Computed values

Q: What does r2SCAN give for an O atom (bonded to 1 In, 2 Ga and 1 Zn; 3.89 Å from the defect) at interstitial H (charge -1; as H on metal; nearest metals Ga at 1.8 Å, In at 2.0 Å, Ga at 2.9 Å, In at 2.9 Å and In at 3.0 Å) in amorphous InGaZnO4 (remark: such values missed their lab check; a learned potential made the glass; usually not the lowest form at this charge)?
A: The NQCC C_Q for ¹⁷O is 3.41 MHz and the ηQ is 0.35.

Q: What does DD-PBE0 on HSE06 geometries give for Al on Si's site next to N on O's site in alpha-quartz SiO2 in P3221 (charge 0, spin 1, about C1 symmetry)?
A: The total net spin on aluminum atoms is 0.00 electrons, the total net spin on nitrogen atoms is 1.85 electrons, the total net spin on oxygen atoms is 0.14 electrons and the total net spin on silicon atoms is 0.01 electrons.